Simulation summary

With B3LYP-D4/C-PCM, we obtain for the first activated complex formed when an aqueous OH⁻ ion breaks the silicon–germanium bond of the SiGe model compound SiH₂(GeH₃)-GeH₃ (4 further explicit waters, etchant at 1 mol/L, associative path; at this point: Si-O forms) a Si–Ge(leaving group) distance of 2.386 angstrom, an absolute value of the imaginary frequency of 115 cm^-1, a Si···O distance for the bond being formed of 2.322 angstrom and an attack angle relative to the bond to the leaving group of 83 deg.